DFT results

Crystal  Space group  Theory  Formation energy [eV/atom]
Hg₃NBr₃  Pm  PET-OMat-S (machine-learned potential)  -0.08